1. I-42d CuInSe2(110) on I-42d CuGaTe2(110): r2SCAN+rVV10 ΔEv (CuInSe2 relative to CuGaTe2) -0.32 eV
2. MgSiAs2(110) on top of AgGaS2(110), lattice match 2: r2SCAN+rVV10 with dielectric-dependent hybrid r2SCAN band edges (remark: this method missed its lab check) ΔEv (MgSiAs2 relative to AgGaS2) 0.94 eV, ΔEc (MgSiAs2 relative to AgGaS2) 0.26 eV
3. MgGeP2(110) on top of AgGaSe2(110), lattice match 2: r2SCAN+rVV10 with dielectric-dependent hybrid r2SCAN band edges (remark: this method missed its lab check) ΔEv (MgGeP2 relative to AgGaSe2) -0.02 eV, ΔEc (MgGeP2 relative to AgGaSe2) 0.64 eV
4. Ge(110) on top of Sb2S3(100): r2SCAN+rVV10 with HSE06 band edges ΔEv (Ge relative to Sb2S3) 1.62 eV, ΔEc (Ge relative to Sb2S3) 0.51 eV
5. Li2O(111) on top of SrCuAs(0001): r2SCAN+rVV10 with HSE06 band edges ΔEv (Li2O relative to SrCuAs) -3.99 eV, ΔEc (Li2O relative to SrCuAs) 2.16 eV
6. c-BN(110) on top of CdO(100): r2SCAN+rVV10 with HSE06 band edges ΔEv (BN relative to CdO) 0.10 eV, ΔEc (BN relative to CdO) 5.02 eV
7. SrBiO3(011) on top of AlN(10-10): r2SCAN+rVV10 with HSE06 band edges ΔEv (SrBiO3 relative to AlN) 0.05 eV, ΔEc (SrBiO3 relative to AlN) -4.51 eV
8. Li2Se(110) on top of trigonal GeO2(10-11): r2SCAN+rVV10 with HSE06 band edges ΔEv (Li2Se relative to GeO2) 3.24 eV, ΔEc (Li2Se relative to GeO2) 1.48 eV
9. cubic CuI(110) on top of InAs(110), lattice match 2: r2SCAN+rVV10 (remark: this method missed its lab check) ΔEv (CuI relative to InAs) 0.53 eV, ΔEc (CuI relative to InAs) 2.04 eV
10. Pm-3m PbTiO3(110) on Pmc21 InGaN2(100) [wurtzite (11-20)]: r2SCAN+rVV10 with HSE06 band edges ΔEv (PbTiO3 relative to InGaN2) -0.84 eV, ΔEc (PbTiO3 relative to InGaN2) 0.28 eV
11. KF(100) on top of AlGa3N4(010) [wurtzite (11-20)]: r2SCAN+rVV10 with HSE06 band edges ΔEv (KF relative to AlGa3N4) -4.46 eV, ΔEc (KF relative to AlGa3N4) 0.20 eV
12. Pnma LaAsTe(001) on P-4m2 AlGaAs2(001) [zincblende (100)]: r2SCAN+rVV10 with HSE06 band edges ΔEv (LaAsTe relative to AlGaAs2) 0.62 eV, ΔEc (LaAsTe relative to AlGaAs2) -0.68 eV
13. AgCu2PS4(010) on top of CdZnTe2(100) [zincblende (110)]: r2SCAN+rVV10 with HSE06 band edges ΔEv (AgCu2PS4 relative to CdZnTe2) -0.49 eV, ΔEc (AgCu2PS4 relative to CdZnTe2) 0.47 eV
14. Ag2BaGeS4(001) on top of BaZrN2(001): r2SCAN+rVV10 with HSE06 band edges ΔEv (Ag2BaGeS4 relative to BaZrN2) -1.58 eV, ΔEc (Ag2BaGeS4 relative to BaZrN2) -1.94 eV
15. BaHCl(101) on top of V2MoO8(010): r2SCAN+rVV10 with HSE06 band edges ΔEv (BaHCl relative to V2MoO8) 1.14 eV, ΔEc (BaHCl relative to V2MoO8) 3.62 eV
16. Ag2BaGeS4(001) on top of monoclinic HfO2(11-1): r2SCAN+rVV10 with HSE06 band edges ΔEv (Ag2BaGeS4 relative to HfO2) 2.60 eV, ΔEc (Ag2BaGeS4 relative to HfO2) -1.44 eV
17. Li2Se(110) on top of CaZrO3(010): r2SCAN+rVV10 with HSE06 band edges ΔEv (Li2Se relative to CaZrO3) 2.25 eV, ΔEc (Li2Se relative to CaZrO3) 0.30 eV
18. Te(10-10) on top of VFeSb(100): r2SCAN+rVV10 with HSE06 band edges ΔEv (Te relative to VFeSb) 0.91 eV, ΔEc (Te relative to VFeSb) -0.12 eV
19. InAs(111)A on top of GeSb2Te4(0001): r2SCAN+rVV10 with HSE06 band edges ΔEv (InAs relative to GeSb2Te4) 0.24 eV
20. GeS2(001) on top of tetragonal GeO2(110): r2SCAN+rVV10 with HSE06 band edges ΔEv (GeS2 relative to GeO2) 2.02 eV, ΔEc (GeS2 relative to GeO2) 1.73 eV
21. tetragonal BaTiO3(110) on top of Bi2MoO6(100): r2SCAN+rVV10 with HSE06 band edges ΔEv (BaTiO3 relative to Bi2MoO6) -0.05 eV, ΔEc (BaTiO3 relative to Bi2MoO6) 0.19 eV
22. InGaP2(100) [zincblende (110)] on top of CuInS2(110): r2SCAN+rVV10 with HSE06 band edges (remark: not checked against measurements) ΔEv (InGaP2 relative to CuInS2) 0.17 eV, ΔEc (InGaP2 relative to CuInS2) 0.77 eV
23. WSe2(0001) on top of ZnSe(110): r2SCAN+rVV10 with HSE06 band edges ΔEv (WSe2 relative to ZnSe) 1.13 eV, ΔEc (WSe2 relative to ZnSe) 0.20 eV
24. Ga2AsP(100) [zincblende (110)] on top of In6S7(100): r2SCAN+rVV10 with HSE06 band edges ΔEv (Ga2AsP relative to In6S7) -0.48 eV, ΔEc (Ga2AsP relative to In6S7) 0.57 eV